missing Si atom close to the SiO2/Si(111) heterointerface, 1.9 Å into the Si from interface 1, at a site bonded to 4 Si; TASK (remark: one site in one model; a nearby site is lower; a lower state of another sort isn't counted; the carrier is trapped on other atoms nearby; the same calculation in HSE06 missed its lab check); transition level above valence band of Si (0/-2) 0.87 eV